Computed values

| crystal | symmetry | system | theory | result |
|---|---|---|---|---|
| C₂GeZr | #156 | - | DD-RSH-CAM | calculated Eg (direct) 1.830 eV |
| F₆ZnZr | #148 | -1.6% uniaxial deformation along [0001] | DFT-PBEsol | cell parameter a 5.714 Å; lattice parameter c 13.72 Å; density 3.474 g/cm^3; nearest-neighbor distance averaged over all atoms 2.007 Å; minimum distance from Zr to its nearest neighbors 2.006 Å; distance from Zr to its farthest first-shell neighbor 2.006 Å |